{"compound": "amorphous tin zinc germanium oxide (Zn/(Sn+Zn+Ge) = 0.13, Ge/(Sn+Zn+Ge) = 0.11)", "method": "r2SCAN+rVV10", "remark": "a learned potential made the glass; this method failed its lab check; its conductivities tend to be low", "Allen-Feldman thermal conductivity at 300 K [W/(m K)]": 0.796, "thermal diffusivity at 300 K [mm²/s]": 0.321}
{"compound": "a-AlHfON (29.6 at.% Al, 9.9 at.% Hf, 53.3 at.% O and 7.3 at.% N)", "method": "r2SCAN+rVV10", "remark": "a learned potential made the glass; this method failed its lab check; its conductivities tend to be low", "Allen-Feldman thermal conductivity at 300 K [W/(m K)]": 1.04, "thermal diffusivity at 300 K [mm²/s]": 0.421}
{"compound": "amorphous Ti58Nb19Al14La9 oxide", "method": "r2SCAN+rVV10", "remark": "a learned potential made the glass; this method failed its lab check; its conductivities tend to be low", "Allen-Feldman thermal conductivity at 300 K [W/(m K)]": 1.06, "thermal diffusivity at 300 K [mm²/s]": 0.419}
{"compound": "amorphous Sn8Se92", "method": "r2SCAN+rVV10", "remark": "a learned potential made the glass; this method failed its lab check; its conductivities tend to be low", "Allen-Feldman thermal conductivity at 300 K [W/(m K)]": 0.132, "thermal diffusivity at 300 K [mm²/s]": 0.104}